With r²SCAN+U shifted to the HSE06 gap, we obtain for CaNi₂(PO₄)₂ in C2/c a long-wavelength refractive index of 1.71, a high-frequency relative permittivity of 2.91, a n at 589 nm of 1.72, a double refraction at long wavelengths of 0.015, an optical birefringence at 589 nm of 0.016 and a νd of 52. Calculations on NH₄SbF₆ in C2/c with r²SCAN+rVV10 shifted to the HSE06 gap yield a long-wavelength refractive index of 1.45, a high-frequency relative permittivity of 2.09, a n at 589 nm of 1.45, a double refraction at long wavelengths of 0.008, an optical birefringence at 589 nm of 0.009 and a νd of 92. With DFT (r2SCAN), we obtain for TiCoAl2 in P4/mmm a perceptual lightness L* of 74, an a* value of 1, a CIELAB b* of 3 and a CIE 1976 a,b chroma of 3. With r²SCAN+rVV10, we obtain for RbZnUTe3 in P21/m a mean Bader effective charge QB of Rb of 0.80 e, a mean Bader effective charge QB of Zn of 0.55 e, a mean Bader effective charge QB of U of 1.69 e and a mean Bader effective charge QB of Te of -1.01 e.